DFT results

* amorphous InGaZnO4 (cooled at 270 K/ps), O atom (neighbours Ga at 1.87 Å (which has 3 O), Zn at 2.04 Å (4 O), In at 2.18 Å (5 O), In at 2.29 Å (6 O); 3.25 Å from the defect) at an O vacancy (charge 0; the missing O was bonded to 1 In and 2 Ga; nearest metals Ga at 1.7 Å, In at 2.0 Å, Ga at 2.1 Å, Ga at 3.0 Å and Zn at 3.3 Å): LAK with a full core hole on r2SCAN geometries (remark: such values missed their lab check; a learned potential made the glass) O K-edge XAS onset shift vs. the same atom in the defect-free structure -0.57 eV, shift of the intensity-weighted mean energy of the O K-edge absorption vs. the same atom with the defect absent 0.27 eV
* amorphous SiO2 with 4.1 OH/nm², isopropanol adsorbed, in-plane cell area 1.45 nm²: r2SCAN+rVV10 (remark: one patch of a glass that a learned potential made; the slab has a lower form) change in surface dipole moment per simulation cell upon adsorption (positive when its positive end faces outward) 0.11 e Å, zero-point vibrational energy correction to E_ads 0.06 eV, harmonic adsorption entropy at 250 °C and 1 bar -173 J/(mol K)